## InGaZnO₄ in the amorphous phase, O atom (bonded to 2 In, 1 Ga and 1 Zn; 3.27 Å from the defect) at an O vacancy (charge +2; the missing O was bonded to 2 Ga and 1 Zn; nearest metals Ga at 2.3 Å, Zn at 2.4 Å, Ga at 2.4 Å, Ga at 3.1 Å and In at 3.5 Å)
DFT-r2SCAN results
remark: not checked against measurements; a learned potential made the glass; without the cell's charged background, about 0.2 eV higher per unit of positive charge; with the core hole its sign may differ
initial-state O 1s core-level binding energy shift relative to the O average in the defect-free film: 0.54 eV
ΔEB(O 1s, initial state) with respect to the same site in the defect-free cell: 0.17 eV